low-density non-crystalline InGaZnO4 (mass density 5.53 g/cm³), In atom (neighbours O at 2.07, 2.11, 2.13, 2.15 and 2.23 Å; nearest metal Ga at 3.20 Å; 2.54 Å from the defect) at an O vacancy (charge +1; the missing O was bonded to 3 In and 1 Ga; nearest metals Ga at 1.8 Å, In at 2.3 Å, In at 2.5 Å, In at 2.7 Å and Ga at 3.3 Å) by DFT-r2SCAN (remark: not checked against measurements; a learned potential made the glass; this method's Ga and In couplings were 30 to 70% too small in two measured radicals; the isotropic part lacks core polarization; this form is never the stable one in HSE06) -> isotropic ¹¹⁵In HFCC 47.8 MHz, ¹¹⁵In A-tensor principal value (smallest by absolute value) 45.4 MHz, ¹¹⁵In hyperfine interaction along the principal axis of second-strongest coupling 45.7 MHz, largest-magnitude principal value of the ¹¹⁵In hyperfine tensor 52.4 MHz